{"compound": "Ti₂IrGa", "space_group": "Cmmm", "method": "r²SCAN", "states at Fermi level with spin-orbit coupling [per eV per atom]": 0.65}
{"compound": "MgNi2Ir", "space_group": "Cmmm", "method": "r²SCAN", "states at Fermi level with spin-orbit coupling [per eV per atom]": 0.83, "cohesive energy with spin-orbit coupling [eV/atom]": 4.43}
{"compound": "Y₅Co₂Sn", "space_group": "I4/mcm", "method": "r²SCAN", "states at Fermi level with spin-orbit coupling [per eV per atom]": 0.47}
{"compound": "Ca₃Au₈Ga₃", "space_group": "C2/m", "method": "r²SCAN", "states at Fermi level with spin-orbit coupling [per eV per atom]": 0.32}
{"compound": "Y₂Pd₄SnGe₃", "space_group": "P4̄m2", "method": "r²SCAN", "states at Fermi level with spin-orbit coupling [per eV per atom]": 0.52}
{"compound": "Ta₃Al₃B", "space_group": "Fd3̄m", "method": "r²SCAN", "states at Fermi level with spin-orbit coupling [per eV per atom]": 0.32, "cohesive energy with spin-orbit coupling [eV/atom]": 6.06}
{"compound": "Pt₆AuGa", "space_group": "P4/mmm", "method": "r²SCAN", "states at Fermi level with spin-orbit coupling [per eV per atom]": 0.91}
{"compound": "MnTa₂Se₄", "space_group": "C2/m", "method": "r²SCAN", "states at Fermi level with spin-orbit coupling [per eV per atom]": 0.27}